Computed values

compound; space group; case; method; remark; E_surf [J/m^2]; experiment
NaCl-type cadmium(II) selenide; -; (210) surface plane; r²SCAN; -; 0.43; -
AgCdInS3; Cc; (100) surface plane; r2SCAN+rVV10; may be polar; 0.59; -
alpha-copper(II) pyrovanadate; -; (010) surface plane; r²SCAN; -; 0.52; -
MoCoAs; Pnma; (210) surface; r²SCAN; -; 1.56; -
CdAlSbTe; R3m; (10-14) surface plane; r2SCAN+rVV10; -; 0.69; -
C15 HfCo2; Fd-3m; (110) surface plane; r²SCAN; -; 2.63; -
Al4SiC4; P63mc; (21-30) surface; r2SCAN+rVV10; -; 2.17; -
Ti2Ni3Zn; P-3m1; (11-23) surface; r²SCAN; -; 2.26; -
K2BaMnV2O8; P-3m1; (10-11) surface plane; r²SCAN; -; 0.66; -
Zn3SeS2; Cc; (33-1) surface plane; r2SCAN+rVV10; -; 0.64; -
C36 NbZn2; P63/mmc; (0001) surface; r²SCAN; -; 2.05; -
Ti4SiN3; P63/mmc; (10-10) surface; GGA-PBEsol; -; 1.77; -
YNi4Ga6; P-6m2; (11-21) surface, no spin; r²SCAN; -; 1.41; -
Ba3SiI2; Fddd; (102) surface plane; r2SCAN+rVV10; -; 0.41; -
CaAs3; P-1; (1-10) surface plane; r2SCAN+rVV10; -; 0.70; -
iron monoaluminide; P4/mmm; (101) surface plane; r²SCAN; -; 1.80; -
HfNbO4; I41md; (110) surface plane; r²SCAN; -; 1.22; -
tantalum monoboride; Cmcm; (001) surface plane; GGA-PBEsol; -; 3.82; -
AlTi4N3; P63/mmc; (20-21) surface; r²SCAN; -; 2.36; -
Sc2Rh3Au3; Pmmm; (102) surface plane; r²SCAN; -; 1.84; -
MgAl2SnN4; I-42m; (102) surface plane; r²SCAN; -; 2.11; -
RbPb2F5; Immm; (011) surface plane; r2SCAN+rVV10; -; 0.35; -
n = 2 Ruddlesden–Popper Sr3Ti2O7; -; (110) surface plane; r2SCAN+U+rVV10; -; 1.31; -
Au2ZrAl; Pmmn; (001) surface plane; r²SCAN; perhaps lowered by a distortion; 1.35; -
CF4; C2/c; (110) surface; r2SCAN+D4; -; 0.06; -
SiO2; C2/m; (20-1) surface; r²SCAN; -; 1.04; SiO2 (amorphous): mean surface energy = 0.27 J/m² (surface enthalpy)
Cu2CdGeTe2Se2; C2; (100) surface plane; r²SCAN; -; 0.30; -
AlIr2O6; P321; (10-10) surface; r²SCAN; -; 1.85; -
calcite-type scandium orthoborate; -; (10-17) surface plane; r²SCAN; -; 1.21; -
Sc5Ge3; P63/mcm; (10-10) surface plane; r²SCAN; -; 1.59; -
NaPb2S3; Immm; (105) surface plane; r²SCAN; -; 0.31; -
ZnGeAsP; I212121; (001) surface plane; r²SCAN; may be polar; 1.00; -